| formula | space group | system | method | result |
|---|---|---|---|---|
| Sn | Ia-3 | under uniaxial strain of -1% in the [001] direction | rev-vdW-DF2 | density of states within about 0.2 eV of the Fermi level 0.314 states/eV per atom; energy relative to the unstrained cell 0.444 meV/atom; uniaxial stress, positive in tension -0.427 GPa |
| Co2Fe5PdPt2 | P4/mmm | - | DFT (r2SCAN) | density of states within about 0.2 eV of the Fermi level 0.569 states/eV per atom; spin polarisation near the Fermi level -54.58 %; largest spin moment on one atom 3.173 μB |
| O4TaTi | Cmmm | - | RPBE | density of states within about 0.2 eV of the Fermi level 0.522 states/eV per atom; spin polarisation near the Fermi level 69.64 %; largest spin moment on one atom 0.572 μB |
| BNiSi2Ti5 | Amm2 | (001)-plane biaxial strain: +2%, cell clamped out of plane | DFT-PBEsol | density of states within about 0.2 eV of the Fermi level 0.962 states/eV per atom; mean in-plane stress, positive in tension 7.040 GPa |